Calculated properties

Task: estimate the HSE06 hybrid DFT result for Ru on Mg's site in MgAl2O4 spinel (Fd-3m).
Answer: zero phonon line (electron capture at charge +1) 3.91 eV, relaxation energy (electron capture at charge +1) 1.01 eV, mean phonon energy (electron capture at charge +1) 94 meV, lower bound on the Huang Rhys factor (electron capture at charge +1) 10.8, classical barrier to nonradiative capture (electron capture at charge +1) 2.07 eV and emission peak if radiative (electron capture at charge +1) 2.89 eV

Q: What does r2SCAN with HSE06 band edges give for a selenium substitutional on oxygen in tungsten trioxide (P21/c, #14) (Wyckoff position 4e, coordinated by 2 W at 1.97 Å on average) (remark: a lower state may be missing)?
A: The zero phonon line (hole capture at charge 0) is 2.35 eV, the relaxation energy (hole capture at charge 0) is 0.88 eV, the mean phonon energy (hole capture at charge 0) is 60 meV, the classical barrier to nonradiative capture (hole capture at charge 0) is 0.62 eV and the emission width at 300 K (hole capture at charge 0) is 0.60 eV.

Q: What does HSE06 hybrid DFT give for Ag on Hf's site in 1T-HfS2 (P-3m1) (remark: a lower state may be missing)?
A: The zero phonon line (electron capture at charge -1) is 0.96 eV, the relaxation energy (electron capture at charge -1) is 0.50 eV, the mean phonon energy (electron capture at charge -1) is 29 meV, the lower bound on the Huang Rhys factor (electron capture at charge -1) is 17.4, the classical barrier to nonradiative capture (electron capture at charge -1) is 0.10 eV and the emission peak if radiative (electron capture at charge -1) is 0.46 eV.

Task: estimate the DD-RSH-CAM result for an iron substitutional on lead in tetragonal perovskite lead titanate (remark: this method missed its lab check on levels).
Answer: zero phonon line (electron capture at charge +1) 2.25 eV, relaxation energy (electron capture at charge +1) 0.88 eV, mean phonon energy (electron capture at charge +1) 74 meV, lower bound on the Huang Rhys factor (electron capture at charge +1) 11.9, classical barrier to nonradiative capture (electron capture at charge +1) 0.53 eV and emission peak if radiative (electron capture at charge +1) 1.37 eV

Task: estimate the DD-RSH-CAM result for an erbium substitutional on lithium in ferroelectric lithium niobate (R3c, #161).
Answer: zero phonon line (hole capture at charge +1) 5.12 eV, relaxation energy (hole capture at charge +1) 0.80 eV, mean phonon energy (hole capture at charge +1) 95 meV, lower bound on the Huang Rhys factor (hole capture at charge +1) 8.4, classical barrier to nonradiative capture (hole capture at charge +1) 5.88 eV and emission peak if radiative (hole capture at charge +1) 4.33 eV

Task: estimate the r2SCAN with HSE06 band edges result for a platinum interstitial defect in anosovite-type tantalum(V) nitride (remark: a lower state may be missing).
Answer: zero phonon line (hole capture at charge 0) 1.16 eV, relaxation energy (hole capture at charge 0) 0.56 eV, mean phonon energy (hole capture at charge 0) 50 meV, lower bound on the Huang Rhys factor (hole capture at charge 0) 11.1, classical barrier to nonradiative capture (hole capture at charge 0) 0.16 eV and emission width at 300 K (hole capture at charge 0) 0.45 eV

Q: What does HSE06 hybrid DFT give for interstitial Au in wurtzite BeO (P63mc) (remark: a lower state may be missing; the carriers may be the host's own; a charge may not be stable; this method missed its lab check on levels)?
A: The zero phonon line (hole capture at charge 0) is 5.88 eV, the relaxation energy (hole capture at charge 0) is 1.35 eV, the emission peak if radiative (hole capture at charge 0) is 4.53 eV and the emission width at 300 K (hole capture at charge 0) is 0.83 eV.

Q: What does HSE06 hybrid DFT give for a bismuth substitutional on aluminum in ScAl7N8 (Cm, #8) (alloy with ordered site occupancy, 2a crystallographic site with 4 adjacent nitrogen atoms, 1.91 Å away on average)?
A: The zero phonon line (electron capture at charge +1) is 3.03 eV, the relaxation energy (electron capture at charge +1) is 0.68 eV, the mean phonon energy (electron capture at charge +1) is 75 meV, the lower bound on the Huang Rhys factor (electron capture at charge +1) is 9.1, the classical barrier to nonradiative capture (electron capture at charge +1) is 2.03 eV and the emission peak if radiative (electron capture at charge +1) is 2.35 eV.

Q: What does DD-RSH-CAM give for a tin substitutional on arsenic in Al8SbAs7 (F-43m, #216) (site 24g of an ordered alloy, 4 Al neighbours, ⟨d⟩ = 2.47 Å) (remark: this method missed its lab check on levels)?
A: The zero phonon line (electron capture at charge 0) is 0.94 eV, the relaxation energy (electron capture at charge 0) is 0.28 eV, the mean phonon energy (electron capture at charge 0) is 36 meV, the lower bound on the Huang Rhys factor (electron capture at charge 0) is 7.9, the classical barrier to nonradiative capture (electron capture at charge 0) is 0.39 eV and the emission peak if radiative (electron capture at charge 0) is 0.66 eV.

Q: What does HSE06 hybrid DFT give for Sb on Cd's site in zinc-blende CdTe (F-43m)?
A: The zero phonon line (hole capture at charge 0) is 1.36 eV, the relaxation energy (hole capture at charge 0) is 0.62 eV, the mean phonon energy (hole capture at charge 0) is 8 meV, the lower bound on the Huang Rhys factor (hole capture at charge 0) is 74.1, the classical barrier to nonradiative capture (hole capture at charge 0) is 0.22 eV and the emission peak if radiative (hole capture at charge 0) is 0.74 eV.

Q: What does HSE06 hybrid DFT give for a bismuth substitutional on aluminum in GaAl3P4 (P-43m, #215) (ordered alloy)?
A: The zero phonon line (hole capture at charge 0) is 1.30 eV, the relaxation energy (hole capture at charge 0) is 0.17 eV, the mean phonon energy (hole capture at charge 0) is 40 meV, the lower bound on the Huang Rhys factor (hole capture at charge 0) is 4.1, the classical barrier to nonradiative capture (hole capture at charge 0) is 1.95 eV and the emission peak if radiative (hole capture at charge 0) is 1.14 eV.

Task: estimate the DD-RSH-CAM result for a rhodium substitutional on magnesium in MgZnO2 (Pmc21, #26) (ordered alloy).
Answer: zero phonon line (electron capture at charge +1) 3.10 eV, relaxation energy (electron capture at charge +1) 1.01 eV, mean phonon energy (electron capture at charge +1) 74 meV, lower bound on the Huang Rhys factor (electron capture at charge +1) 13.6, classical barrier to nonradiative capture (electron capture at charge +1) 1.09 eV and emission peak if radiative (electron capture at charge +1) 2.09 eV